Calculated properties

Q: What does PBEsol give for rhombohedral magnesium cadmium zinc oxide Mg2CdZnO4 (11-20) (space group R-3m, No. 166) (t_film = 4.6 Å)?
A: The γ_surf is 1.8 J/m^2.

Task: estimate the SevenNet-l3i5 (machine-learned potential) result for tetragonal intermetallic NiAg3 (1 1 0) (space group P4/mmm, No. 123) (t_film = 8.0 Å).
Answer: γ_surf 0.9 J/m^2

Task: estimate the MACE-MPA-0 (machine-learned potential) result for orthorhombic scandium vanadium germanide ScVGe4 (1 1 0) (space group F222, No. 22) (t_film = 8.8 Å).
Answer: γ_surf 1.1 J/m^2

Task: estimate the PBE result for orthorhombic AgBiSCl2 (1 0 0) (space group Cmcm, No. 63) (t_film = 4.0 Å).
Answer: γ_surf 0.1 J/m^2

Task: estimate the PBEsol result for tetragonal tungsten boride W2B (1 0 1) (space group I4/mcm, No. 140) (t_film = 9.0 Å).
Answer: γ_surf 3.7 J/m^2

Q: What does PBEsol give for monoclinic Nb2As3P (0 1 0) (space group Cm, No. 8) (t_film = 6.7 Å)?
A: The γ_surf is 1.8 J/m^2.

Q: What does PBEsol give for hexagonal intermetallic ReFe3 (0001) (space group P63/mmc, No. 194) (t_film = 4.0 Å) (remark: doubtful)?
A: The γ_surf is 3.2 J/m^2.

Task: estimate the PBE result for monoclinic TiTaSiGe (0 1 0) (space group Cm, No. 8) (t_film = 7.1 Å).
Answer: γ_surf 1.7 J/m^2

Q: What does PBE give for the (100) surface of Ag3PS4 (space group Pmn21) (11.3 Å film) (remark: doubtful: it includes the strain energy of another functional's geometry)?
A: The γ_surf is 0.2 J/m^2.

Q: What does r2SCAN give for the (001) surface of AlTaO4 (space group P2/c) (4.9 Å film)?
A: The γ_surf is 1.5 J/m^2.

Task: estimate the PET-OMAD-S+D3(BJ) (machine-learned potential) result for the (11-20) surface of K2CdZnBi2 (space group P-6m2) (9.6 Å film).
Answer: γ_surf 0.6 J/m^2

Q: What does PBE give for the (010) surface of TiGeO4 (space group Cmmm) (6.4 Å film) (remark: doubtful: it includes the strain energy of another functional's geometry)?
A: The γ_surf is 0.5 J/m^2.

Task: estimate the r2SCAN result for monoclinic tungsten titanium carbide WTi5C6 (1 0 0) (space group C2/m, No. 12) (t_film = 6.4 Å).
Answer: γ_surf 1.8 J/m^2

Task: estimate the r²SCAN+rVV10 result for trigonal Mg4SeTe3 (11-20) (space group P3m1, No. 156) (t_film = 4.5 Å) (remark: doubtful: it includes the strain energy of another functional's geometry).
Answer: γ_surf 0.4 J/m^2

Task: estimate the r2SCAN result for the (100) surface of CsO3Cl (space group Pmn21) (6.6 Å film) (remark: doubtful: it includes the strain energy of another functional's geometry).
Answer: γ_surf 0.2 J/m^2

Task: estimate the PET-OMat-S (machine-learned potential) result for tetragonal LaGeSn (1 0 0) (space group I-4m2, No. 119) (t_film = 6.5 Å).
Answer: γ_surf 0.7 J/m^2

Task: estimate the PET-OMat-S (machine-learned potential) result for orthorhombic intermetallic NiAl3 (0 1 0) (space group Pnma, No. 62) (t_film = 3.7 Å).
Answer: γ_surf 1.5 J/m^2

Task: estimate the LDA result for rhombohedral Ti2CN (11-20) (space group R-3m, No. 166) (t_film = 4.5 Å).
Answer: γ_surf 3.9 J/m^2

Q: What does revPBE give for the (100) surface of PNbS4 (space group I-4) (11.3 Å film) (remark: doubtful: it includes the strain energy of another functional's geometry)?
A: The γ_surf is -0.3 J/m^2.

Task: estimate the optB88-vdW result for trigonal HfOTe (11-20) (space group P3m1, No. 156) (t_film = 7.1 Å) (remark: doubtful: it includes the strain energy of another functional's geometry).
Answer: γ_surf 0.4 J/m^2

Q: What does LDA give for NiAs-type CrSb (10-10) (t_film = 3.4 Å) (remark: doubtful: it includes the strain energy of another functional's geometry)?
A: The γ_surf is 1.3 J/m^2.

Task: estimate the PBEsol result for monoclinic iridium cobalt germanide IrCoGe2 (0 0 1) (space group P21, No. 4) (t_film = 4.8 Å).
Answer: γ_surf 1.3 J/m^2

Q: What does r²SCAN+SOC give for the (001) surface of Pd (space group Fm-3m) (9.7 Å film)?
A: The γ_surf is 1.7 J/m^2.
Experimentally, Pd (fcc, Fm-3m) has a mean surface energy of 2.1 J/m².

Q: What does MACE-MPA-0 (machine-learned potential) give for hexagonal intermetallic MoIr (11-20) (space group P-6m2, No. 187) (t_film = 9.6 Å)?
A: The γ_surf is 3.0 J/m^2.